- Ir(111) + 8.8 O nm⁻² (terrace), etch step *IrO + *O → IrO2(g) (the Ir is an adatom, and takes O from the terrace), simulation cell with a 1.02 nm² cross-section parallel to the surface: rev-vdW-DF2//r2SCAN+rVV10 (remark: not checked against measurements; a structure isn't fully relaxed) reaction energy (to the adsorbed products, before desorption) -1.02 eV
- loss of one O atom from adsorbed CH3C(O)CHC(CH2)O to the Mo(321) surface, leaving CH3C(O)CHCCH2* and O*: optB88-vdW//rev-vdW-DF2 (remark: not checked against measurements) reaction energy (each species adsorbed separately) -1.21 eV
- CH3CO* ⟶ CH2CO* + H* at the Si-terminated (011) facet of IrSi (lattice constants b < a < c): optB88-vdW//rev-vdW-DF2 (remark: not checked against measurements) reaction energy (each species adsorbed separately) 0.44 eV
- Ge(100)-(2×1), with one F on each dimer atom, etch step (*Ge)2(*GeF)GeF + F2(g) → (*Ge)2GeF2 + *GeF2 (F2 breaking the Ge-Ge dimer bond), 1.28 nm² cell: RPBE//r2SCAN+rVV10 (remark: not checked against measurements) reaction energy (from the separated reactants to the product) -5.74 eV
- bare (0001) face of ruthenium, reaction OctSH → C8H17S* + H* (by C-H scission; OctSH = 1-octanethiol), cell footprint 1.57 nm²: optB88-vdW//r2SCAN+rVV10 (remark: not checked against measurements) reaction energy (from the separated reactants to the adsorbed products, with the surface annealed) -2.24 eV
- reaction AlCl* + H* → Al* + HCl* on Al-terminated θ-CuAl2(001): optB88-vdW//rev-vdW-DF2 (remark: this method puts whole depositions too far uphill) reaction energy (each species adsorbed separately) 1.32 eV
- alpha-cristobalite SiO2 (101) surface, single silanol coverage 4.9 /nm², reaction O-Hf(C5H5)(NMe2)2* + O3 → O-Hf(NMe2)2(C5H5O3)* (oxidant's insertion; following O-H* + HfCp(NMe2)3 → O-Hf(C5H5)(NMe2)2* + HNMe2; the grafted Hf is bonded to one O of the surface), cell cross-section 1.63 nm² parallel to the surface: RPBE//r2SCAN+rVV10 (remark: not checked against measurements) reaction energy (from the separated reactants to the product) 0.04 eV, reaction energy (from the separated reactants to the product, at the best site found) -0.17 eV
- a-Al2O3 (7.2 OH/nm²), reaction O-[C2H5]* + MoCl5 → O-MoCl4* + [C2H5]Cl at a full inhibitor layer of iodoethane (bound by EtI + H* → C2H5* + HI; 4.5 per nm²), cell footprint 1.11 nm²: rev-vdW-DF2//r2SCAN+rVV10 (remark: not checked against measurements; one patch of a glass that a learned potential made; the slab has a lower form) reaction energy (from the separated reactants to the adsorbed products) -0.62 eV, reaction energy (from the separated reactants to the separated products) -1.50 eV
- iodine transfer from adsorbed SiIN(CH3)2 to the Si-terminated TiSi(210) surface (b < c < a setting) to form adsorbed SiN(CH3)2: r2SCAN+rVV10//rev-vdW-DF2 (remark: not checked against measurements) reaction energy (each species adsorbed separately) 0.04 eV
- Re(0001) + 3.8 F nm⁻² (terrace), etch step *ReF2 + *F → ReF3(g) (the Re is an adatom, and takes F from the terrace), simulation cell with a 1.05 nm² cross-section parallel to the surface: r2SCAN+rVV10 (remark: not checked against measurements; a structure isn't fully relaxed) reaction energy (to the adsorbed products, before desorption) 0.14 eV
- the reaction Ir(CH2CHCH2)(CO)* → Ir(CH2CHCH2)* + CO* on Al/Ir-terminated IrAl(110): optB88-vdW//rev-vdW-DF2 (remark: this method puts whole depositions too far uphill) reaction energy (each species adsorbed separately) 0.00 eV
- sp²-bonded a-BN, reaction B-N + H2 → B-H + H-N of one molecule with one B-N bond, local geometry of one bond selected for a low transition state: length 1.48 Å, B–N–B angles involving it 102° and 143°, 3 N nearest neighbours at the attacked B, 3 B at the leaving N: rev-vdW-DF2 on r2SCAN+rVV10 geometries (remark: the same calculation in r2SCAN+rVV10 missed its lab check on reaction energies; the glass is a bond-switching model; other bonds change too) reaction energy (from the free gas and the empty glass, negative if favourable) -1.51 eV
- H-terminated Si0.5Ge0.5(100)-(2×1) (one H per dimer atom), reaction Si-H* + SiHCl3 → Si-Cl* + SiH2Cl2, cell footprint 1.22 nm²: ωB97M-V//r2SCAN+rVV10 (remark: not checked against measurements; one random arrangement of the alloy) reaction energy (from the separated reactants to the adsorbed products) -0.31 eV, reaction energy (from the separated reactants to the separated products) -0.01 eV, desorption energy of the gaseous product 0.30 eV
- AlH2Br* dissociation to AlH2* + Br* on the (110) face of the γ phase of TiAl, Al-terminated: rev-vdW-DF2 (remark: this method puts whole depositions too far uphill; a bond is so stretched that an adsorbate may be little more than its pieces) reaction energy (each species adsorbed separately) 0.42 eV
- formation of cyclo[C(CCH)CCHCHCH]* and H* from cyclo[C(CCH)CHCHCHCH]* on the CoAl(110) facet with Al/Co termination: optB88-vdW//rev-vdW-DF2 (remark: not checked against measurements) reaction energy (each species adsorbed separately) -0.01 eV
- decomposition of surface-bound CH2CCH to surface-bound CH2 and CHC on silicon-terminated NiSi2(111): r2SCAN+rVV10//rev-vdW-DF2 (remark: not checked against measurements) reaction energy (each species adsorbed separately) 1.25 eV
- Si(001)-(2×1) with all other surface sites capped by H, reaction Ga(CH3)3(g) → Ga(CH3)2* + CH3* (dissociative adsorption) at the two atoms of one dimer (bare Si and bare Si), cell cross-section 2.36 nm² parallel to the surface: HSE06-D3(BJ)//r2SCAN+rVV10 (remark: not checked against measurements) reaction energy (from the separated reactants to the product) -3.06 eV
- NiCl* -> Ni* + Cl* on Ni/Si-terminated NiSi (111): rev-vdW-DF2 (remark: this method puts whole depositions too far uphill) reaction energy (each species adsorbed separately) -0.16 eV
- F-terminated m-HfO2(-111) (18.3 F nm⁻²), ligand transfer F* + TiCl4 → Cl* + TiFCl3, which hands Cl to a top Hf atom (originally bonded to 5 F and 3 O), simulation cell with a 1.31 nm² cross-section parallel to the surface: rev-vdW-DF2//r2SCAN+rVV10 (remark: not checked against measurements; the ligand ends on another atom; the starting site has a lower form; the surface is metastable, as it has a lower form) reaction energy (from the separated reactants to the separated products) 0.13 eV, desorption energy of the gaseous product 0.15 eV
- decomposition of surface-bound SiH2N(CH3)2 to surface-bound N(CH3)2 and SiH2 on silicon-terminated TaSi2(10-12): rev-vdW-DF2 (remark: not checked against measurements) reaction energy (each species adsorbed separately) -0.14 eV
- vitreous As2Se3, reaction As-Se + H2O → As-OH + H-Se of one molecule with one As-Se bond, one bond selected for low TS and product energies, r = 2.4 Å, CN(attacked As) = 3 Se, CN(leaving Se) = 2 As, angle at the leaving atom 86°: r2SCAN+rVV10 (remark: this method missed its lab check on reaction energies; a learned potential made the glass; the molecule falls apart with next to no barrier) reaction energy (from the free gas and the empty glass, negative if favourable) 0.30 eV
- surface reaction Ta(NH3)F* → TaF* + NH3* on the N termination of ε-phase TaN(10-11): r2SCAN+rVV10//rev-vdW-DF2 (remark: this method puts whole depositions too far uphill) reaction energy (each species adsorbed separately) -0.37 eV
- AlH2F(a) → AlH2(a) + F(a) on NiAl(110)-Al/Ni: RPBE//rev-vdW-DF2 (remark: this method puts whole depositions too far uphill) reaction energy (each species adsorbed separately) 0.71 eV
- reaction Ti(CH3CH(CH3)OH)(CH3CH(CH3)O)(NH2)* → Ti(CH3CH(CH3)O)(NH2)* + CH3CH(CH3)OH* on N/Ti-terminated TiN(100): RPBE//rev-vdW-DF2 (remark: this method puts whole depositions too far uphill) reaction energy (each species adsorbed separately) 0.07 eV